Computed values

Mg5PdIn [P4/mmm] by PBEsol -> minimum optical phonon frequency ω_min at the Γ point (imaginary modes negative) 96.68 cm^-1
InLaSi2 [No. 164] by HSE06 -> elastic stiffness constant C33 103.8 GPa, elastic stiffness constant C44 38.03 GPa, polycrystalline Poisson's ratio ν (Hill average) 0.276, speed of sound (longitudinal, polycrystalline) 4.659 km s⁻¹, aggregate shear-wave velocity V_S 2.591 km s⁻¹, Debye temperature from elastic constants 299.6 K
NbSr2O4 [No. 139] by PBEsol (remark: without LO-TO splitting) -> maximum zone-center phonon frequency (no LO-TO splitting) 636 cm^-1
PtSr2Se [No. 123] by PET-MAD-S 1.6 (machine-learned potential) -> minimum optical phonon frequency ω_min at the Γ point (imaginary modes negative) 44.70 cm^-1, orientation-averaged phonon thermal conductivity at 300 K 4.757 W/mK, lattice thermal conductivity perpendicular to the c axis at 300 K 5.068 W/mK, c-axis phonon thermal conductivity κ_ph at T = 300 K 4.135 W/mK, isotopically pure lattice thermal conductivity κ_pure at 300 K, averaged over x, y and z 4.842 W/mK
Mg4AsPN6 [No. 8] by r2SCAN -> mean nearest-neighbour (NN) distance of phosphorus for a coordination number of 4 1.658 Å, mean nearest-neighbour (NN) distance of arsenic for a coordination number of 4 1.798 Å
AgSbSn [No. 107] by BEEF-vdW -> cell volume per atom 25 Å^3/atom
AsNO [No. 9] by PBE0 -> computed band-gap energy 5.0 eV
GaBN2 [No. 115] by r2SCAN -> density 5.349 g/cc, average distance from each atom to its closest neighbor 1.708 Å, mean nearest-neighbour (NN) distance of boron for a coordination number of 4 1.645 Å, mean nearest-neighbour (NN) distance of gallium for a coordination number of 4 1.898 Å
CuSrLiCl3F3 [No. 1] by HISS (remark: not the ground state; doubtful: this method may have relaxed the cell to another structure than the given one) -> cell volume per atom 18 Å^3/atom
NiLaSb [No. 194] by optB88-vdW -> electronic DOS in a window of about ±0.2 eV centered on the Fermi energy 0.471 states/eV per atom
Zn3SeTe2 [No. 44] by PET-OMAD-S+D3(BJ) (machine-learned potential) -> minimum optical phonon frequency ω_min at the Γ point (imaginary modes negative) 48.98 cm^-1, orientation-averaged phonon thermal conductivity at 300 K 12.01 W/mK, isotopically pure lattice thermal conductivity κ_pure at 300 K, averaged over x, y and z 12.41 W/mK
AlZnAuSc [No. 216] by HSE06 -> elastic stiffness constant C44 58.57 GPa, polycrystalline Poisson's ratio ν (Hill average) 0.346, speed of sound (longitudinal, polycrystalline) 4.376 km s⁻¹, aggregate shear-wave velocity V_S 2.123 km s⁻¹, Debye temperature from elastic constants 276.0 K
Mo2SbP [No. 31] by PBEsol -> electronic DOS in a window of about ±0.2 eV centered on the Fermi energy 0.571 states/eV per atom, G_H 75.31 GPa, VRH Young's modulus 198.4 GPa, polycrystalline Poisson's ratio ν (Hill average) 0.317, speed of sound (longitudinal, polycrystalline) 5.715 km s⁻¹, aggregate shear-wave velocity V_S 2.957 km s⁻¹
InAu2Ba2 [No. 71] by r2SCAN -> heat of formation -0.7 eV atom⁻¹
BaMg2SbBi [No. 156] by PBEsol -> elastic stiffness constant C13 21.84 GPa, elastic stiffness constant C33 63.99 GPa, elastic stiffness constant C44 27.34 GPa, polycrystalline Poisson's ratio ν (Hill average) 0.234, speed of sound (longitudinal, polycrystalline) 3.626 km s⁻¹, aggregate shear-wave velocity V_S 2.137 km s⁻¹
Mg3ZnO4 [R-3m] by HSE06+BSE -> binding energy E_b of the lowest-energy direct exciton 0.536 eV, refractive index at λ = 589 nm from the Bethe–Salpeter equation 1.884
CdHg4SeTe4 [No. 160], +3.6% shear strain between [11-20] and [0001] by r2SCAN (remark: without LO-TO splitting) -> maximum zone-center phonon frequency (no LO-TO splitting) 159 cm^-1
Hf2MoAu [Fm-3m] by r2SCAN -> density 14.56 g/cc, average distance from each atom to its closest neighbor 2.887 Å, a 6.668 Å, mean bond length between the Hf site and its 8 nearest neighbours 2.887 Å
Mg2NaKAs2 [No. 99] by LDA -> heat of formation -0.7 eV atom⁻¹
AlCdNO [No. 26] by AM05 -> hole eff. mass (directional harmonic avg.) 1.042 mₑ
AlNaSe2 [No. 166] by PBEsol -> bulk modulus K 51 GPa
Mg3NiPd2 [P4/mmm] by PBEsol -> cell volume per atom 15 Å^3/atom
AgPdEr2 [No. 123] by MACE-MPA-0 (machine-learned potential) -> heat of formation -0.6 eV atom⁻¹
TiHfCSb [No. 187] by PBEsol -> cell volume per atom 16 Å^3/atom